Crystal & Symmetry & System & Functional & Remark & Result \\
\hline
near-interface Si dangling bond (back bonds: 2 Si, 1 O) in SiO₂ on Si(001) & - & 1.2 Å into the Si from interface 1, total charge 0, reaction: Si-Cl + H2O → Si-OH + HCl & HISS + transition-state theory with a kT/h prefactor & one path at one site in one model; an end point may not be fully relaxed; not checked against measurements & log10 of the zero-point-corrected forward rate per second (at 125 °C) -1.0; log10 of the zero-point-corrected forward rate per second (at 400 °C) 4.9 \\
rutile TiO₂ & - & Pt replacing Ti, charge +1, spin 1/2, about C1 symmetry, nucleus: O with 3 Ti at 1.92 to 2.05 Å, 2.77 Å from the atom with the most spin & DD-PBE0 on HSE06 geometries & - & isotropic ¹⁷O hyperfine coupling a -1.40 MHz; axial ¹⁷O hyperfine coupling b (A∥ = a + 2b) -2.65 MHz; net spin on the atom (in its Voronoi cell) 0.015 electrons \\
GeSe₂ in non-crystalline form & - & one Cl2 molecule, min.-energy site, 1 cell, d(center–nearest atom) = 3.25 Å in pristine glass, min. contact d(Cl···Se) = 2.69 Å & r²SCAN on r²SCAN+rVV10 geometries & not checked against measurements; a learned potential made the glass; for the intact gas, which may also react with the glass; the gas is partly an ion, which semilocal DFT favours & solution energy (from the free gas, negative if bound) -0.30 eV \\
surface reaction CHNH* → CNH* + H* over θ-CuAl₂(101) (Al/Cu termination) & - & - & r²SCAN+rVV10//rev-vdW-DF2 & not checked against measurements & reaction energy (each species adsorbed separately) 0.58 eV \\
MgF2 & P42/mnm & rutile-type structure, in shear on (110) along [001], other stresses relaxed & RPBE & - & true shear stress (at 21% shear strain) 8.44 GPa; true shear stress (at 23.4% shear strain) 8.68 GPa; true shear stress (at 24.5% shear strain) 8.66 GPa; true shear stress (at 25.4% shear strain) 8.57 GPa; true shear stress (at 26.2% shear strain) 8.36 GPa; true shear stress (at 28% shear strain) 7.74 GPa \\
InP (F-43m) with Hf on 3.12% of the In sites (6.1×10²⁰ cm⁻³) & - & periodic array of neutral dopants, at the undoped r2SCAN+rVV10 lattice, no spin-orbit coupling & TASK on r²SCAN geometries & not checked against measurements; one dopant per cell can't show mixed charge states & number of free carriers per dopant in the host's bands 0.00 \\
a-Ga-Zn-O (cation ratio Ga:Zn = 1:5) & - & O atom (bonded to 1 Ga and 3 Zn at 1.83 to 2.27 Å), melt-quench model no. 6, without defects & r²SCAN & such values missed their lab check; a learned potential made the glass & quadrupole coupling C_Q of ¹⁷O -3.83 MHz; field-gradient asymmetry η 0.47 \\
bare amorphous Al2O3 & - & Cl atom (in Cl3Zr; bonded to Zr, and to Al of the surface) of reacted ZrCl4 (split into Cl3Zr (on Al and O) and Cl (on Al)), coverage 0.90 per nm² & PBEsol ΔSCF on r²SCAN+rVV10 geometries & its lab check passed, but had no case like this; one small patch, and a learned potential made the glass; other products may be lower & core-level Cl 2p3/2 binding energy (from the vacuum level of the adsorbate-free surface, calibrated to one measured line) 206.00 eV \\
the gas-phase protolysis Pt(MeCp)(CH3)3 + HBr → Pt(CH3)3Br + MeCpH & - & MeCpH: 1-methylcyclopentadiene & transition-state theory with Eckart tunneling on r²SCAN-D4//ωB97X-D3(BJ) & the same calculation in ωB97M-V missed its lab check on rates & log10 of the rate constant in cm³ molecule⁻¹ s⁻¹ (100 °C, high-pressure limit) -20.8; log10 of the rate constant in cm³ molecule⁻¹ s⁻¹ (200 °C, high-pressure limit) -19.3; log10 of the rate constant in cm³ molecule⁻¹ s⁻¹ (300 °C, high-pressure limit) -18.3; log10 of the rate constant in cm³ molecule⁻¹ s⁻¹ (400 °C, high-pressure limit) -17.6 \\
hydroxylated wurtzite ZnO(0001), with 5.6 bridging OH per nm² & - & surface Zn atom (bonded to 3 O, and to O of the adsorbate; 1.2 Å below the adsorbate-free surface's top heavy atom) beside the adsorbed product of the step O-H* + AlMe2(OiPr) → O-AlMe(OiPr)* + CH4, coverage 0.92 per nm² & HSE06 ΔSCF on r²SCAN+rVV10 geometries & its lab check passed, but had no case like this; the slab has an unscreened polarization field; the slab's own field lowers the top's lines by roughly 0.2 eV against the substrate's; the product may have lower forms & core-level Zn 2p3/2 binding-energy shift (relative to the substrate's own line) 0.51 eV \\
amorphous oxide with a metal composition of In:Ga:Zn = 2:1:3 & - & O atom (bonded to 1 In, 1 Ga and 1 Zn; 2.13 Å from the defect) at interstitial H (charge +1; as a hydroxyl; nearest metals Zn at 2.4 Å, In at 2.7 Å, In at 2.7 Å, Zn at 2.9 Å and Zn at 3.0 Å) & HSE06 on r²SCAN geometries & such values missed their lab check; a learned potential made the glass & quadrupole coupling C_Q of ¹⁷O 4.25 MHz \\
α-cristobalite SiO₂(101) surface with 4.9 single silanol groups/nm² & - & reaction Zr-O-H* + InMe3 → Zr-O-InMe2* + CH4 (next cycle's ligand exchange; following O-H* + ZrCl4 → O-ZrCl3* + HCl and then O-ZrCl3* + H2O → O-ZrCl2(OH)* + HCl and then O-ZrCl2(OH)* + H2O → O-ZrCl(OH)2* + HCl and then O-ZrCl(OH)2* + H2O → O-Zr(OH)3* + HCl; the grafted Zr is bonded to one O and one OH of the surface), 1.63 nm² surface cell & r²SCAN+rVV10 & not checked against measurements & adsorption energy before reaction (negative if bound) -0.94 eV \\
Sc in place of one Ir atom 2.3 Å below the Al/Ir-terminated IrAl(110) surface & - & - & rev-vdW-DF2 & this method missed its lab check on pure metals & substitution energy (Sc taken from solid Sc, Ir returned to solid Ir) 0.21 eV; segregation energy (from the like site 4.4 Å deep, negative if this site is favored) -1.05 eV \\
TiO₂:Zn,Sb (rutile, 1 Zn_Ti + 2 Sb_Ti in 16 f.u.) & - & energetically most favorable arrangement found, no external stress, P1 space group, axes of the rutile parent cell with a ≤ b, single-domain fixed-cell response at 0 K & r²SCAN+rVV10 with PBEsol's Born charges and ε∞ & this method missed its lab check; the rutile cell can't hold a distortion that may lower it; a very soft mode makes the permittivity uncertain along one axis; functionals disagree on whether it's polar; the cell is polar, so this may be a frozen ferroelectric's response; its symmetry isn't settled; undoped rutile TiO2 comes out much too soft & mean static permittivity 1370; static permittivity along a 1790; static permittivity along b 1820; static permittivity along c 500 \\
bare (010) β-Ga₂O₃ & - & surface O atom (bonded to 2 Ga, and to Al of the adsorbate; level with the adsorbate-free surface's top heavy atom) beside reacted AlMe2Cl (split into CH3AlCl (on Ga and O) and CH3 (on Ga)), θ = 0.73 nm⁻² & r²SCAN+rVV10 & the surface is metastable, as it has a lower form; other products may be lower & shortest bond length O-Ga 1.90 Å; longest bond length O-Ga 1.95 Å; bond length O-Al (to the adsorbate) 1.76 Å \\
SiO₂ on Si₀.₇₅Ge₀.₂₅(001) pseudomorphic to Si & - & Ge atom (bonded to 3 Si at 2.42 to 2.71 Å and 1 Ge at 2.44 Å; 3.5 Å from the defect's centre; 6.5 Å into the Si0.75Ge0.25 from the other interface) at a Si vacancy (charge -2; 8.9 Å into the Si0.75Ge0.25 from the interface) in a stack & PBEsol ΔSCF on HSE06 geometries & atoms' shifts narrowly missed their lab check; one small model of the interface; the alloy is an ordered stand-in & core-level Ge 2p binding-energy shift (relative to the mean line inside the Si0.75Ge0.25 without the defect) -0.83 eV; initial-state part of the Ge 2p shift (relative to the mean line inside the Si0.75Ge0.25 without the defect) -0.75 eV; final-state (screening) part of the Ge 2p shift (relative to the mean line inside the Si0.75Ge0.25 without the defect) -0.08 eV \\
gas-phase dissociation SeCl(OSiMe3)⁺ → Se(OSiMe3) + Cl⁺ & - & - & ωB97M-V//ωB97X-D3(BJ) & not checked against measurements & dissociation energy at 0 K 7.44 eV \\
an O vacancy near the interface of amorphous Al2O3 on β-Ga2O3(-201) & - & 0.7 Å into the amorphous Al2O3 from interface 2 & TASK & one site in one model; a metastable level in HSE06; a lower structure may be missing; the same calculation in HSE06 missed its lab check & transition level above valence band of β-Ga2O3 (+2/+1) 3.29 eV \\
reaction Ru(CH2CHCHCH2)(PhEt)* + O* → Ru(CH2CHCHCH2)* + cyclo[C(CH2CH3)(O)CHCHCHCHCH]* on Ru(0001) & - & PhEt: ethylbenzene & harmonic transition-state theory on r²SCAN+rVV10//rev-vdW-DF2 & the same calculation in rev-vdW-DF2 missed its lab check on barriers; a bond is so stretched that an adsorbate may be little more than its pieces; the saddle is only one stage's, and another may be higher; a lower path, on which other bonds change too, may exist; the barrier may be far too high, as the path may not begin at the reactant's lowest pose; the path may not begin at the reactant's pose; DFT didn't follow the whole path & log10 of the forward rate constant in s⁻¹ (200 °C, per site at unit coverages) -11.3; log10 of the forward rate constant in s⁻¹ (300 °C, per site at unit coverages) -7.1; log10 of the forward rate constant in s⁻¹ (400 °C, per site at unit coverages) -4.2 \\
the gas-phase dissociative ionization e⁻ + NiH(dmamp) → NiH + dmamp⁺ (rearranged) + 2 e⁻ & - & dmamp: 1-dimethylamino-2-methyl-2-propoxo & PBE0-D3(BJ)//ωB97X-D3(BJ) & not checked against measurements & thermochemical threshold energy at 0 K 8.38 eV \\
amorphous Ga-Zn oxide (Ga:Zn = 1:2) & - & Zn atom (bonded to 3 O; to 4 O without the defect; 2.12 Å from the defect) at an O vacancy (charge +2; the missing O was bonded to 1 Ga and 2 Zn; nearest metals Zn at 2.1 Å, Zn at 2.1 Å, Ga at 2.5 Å, Zn at 2.9 Å and Zn at 3.3 Å) & LAK on r²SCAN geometries & such values missed their lab check; a learned potential made the glass; includes a lasting rearrangement of the glass & quadrupole coupling C_Q of ⁶⁷Zn 45.2 MHz \\
a regular As-As bond with added H near the interface of Al2O3 on As-terminated In0.5Ga0.5As(001) & - & 1.2 Å into the In0.5Ga0.5As from interface 2, the lower As-terminated (001) face of In0.5Ga0.5As against Al2O3 & r²SCAN & one site in one model; the passivant doesn't stay bonded at the defect; this method missed its lab check & As-H bond length (charge state +1) 1.516 Å; harmonic As-H stretch wavenumber (charge state +1) 2157 cm-1; anharmonic As-H stretch wavenumber (charge state +1) 2079 cm-1; harmonic As-D stretch wavenumber (charge state +1) 1536 cm-1; anharmonic As-D stretch wavenumber (charge state +1) 1496 cm-1 \\
bare Ti(0001) surface & - & ordered monolayer of the amine C18H39N (R-NH2 → RNH2*, R = octadecyl), molecular coverage 3.85 nm⁻², 2 per periodic cell & r²SCAN+rVV10 on rev-vdW-DF2 geometries & not checked against measurements; r2SCAN+rVV10's magnetism here may be an artefact & work function of the uncoated surface 4.62 eV \\
B on Si's site with added H near the interface of SiO2 on the polar faces of 4H-SiC & - & 3.7 Å into the 4H-SiC from interface 1, the Si face, (0001), of 4H-SiC against SiO2 & HSE & one site in one model & net spin moment (charge state -1) 1 μB; largest Hirshfeld spin of one atom, on B (charge state -1) 0.18 μB \\